1. YAuZn4 [P6/mmm], (11-20) surface, 8.8 Å film: DFT (PBE) (remark: doubtful) density of states within about 0.2 eV of the Fermi energy 0.601 states/eV per atom
2. GaAl2N2As [I-4m2], (100) surface, 8.4 Å film: DFT-LDA density of states within about 0.2 eV of the Fermi energy 0.097 states/eV per atom